DFT results

With r2SCAN, we obtain for Sr2VO4F (I41/amd) a crystallographic density D_x of 3.53 g/cc, an E_hull (compound itself excluded from the hull) of 187 meV/atom and a cohesive energy of the solid of 5.73 eV per atom.